First-principles data

Within HSE06+rVV10 on r²SCAN+rVV10 geometries, single Nb atom on freestanding 1T-PtS$_2$ monolayer with two S vacancies at nearest sites on opposite faces (remark: the same calculation in r2SCAN+rVV10 missed its lab check; may not be converged; the empty opening is metastable) is found to have an energy relative to the free atom (at the transition state for passing through) of -5.44 eV.

Within HSE06+rVV10 on r²SCAN+rVV10 geometries, one V atom on free-standing monolayer 1H-WS2 with two neighbouring empty S columns (remark: the same calculation in r2SCAN+rVV10 missed its lab check) is found to have an energy relative to the free atom (at the transition state for passing through) of -1.62 eV and an energy relative to an adatom on the pristine sheet (at the transition state for passing through) of -0.10 eV.

one P atom on free-standing monolayer 1H-WSe$_2$ with two Se vacancies, one in each face and as close as they can be was studied in RPBE-D3(0) on r²SCAN+rVV10 geometries (remark: r2SCAN+rVV10 missed the one such barrier measured; bonds of the sheet break open; partly strain, at r2SCAN+rVV10's lattice constant), where its energy relative to the free atom (at the transition state for passing through) equals -2.98 eV and its energy relative to an adatom on the pristine sheet (at the transition state for passing through) equals -2.45 eV.

single Hf atom on freestanding 1T-TiS$_2$ monolayer with two S vacancies at nearest sites on opposite faces was studied in RPBE on r²SCAN+rVV10 geometries (remark: the same calculation in r2SCAN+rVV10 missed its lab check; the empty opening is metastable), where its energy relative to the free atom (at the transition state for passing through) equals -5.08 eV and its energy relative to an adatom on the pristine sheet (at the transition state for passing through) equals 0.92 eV.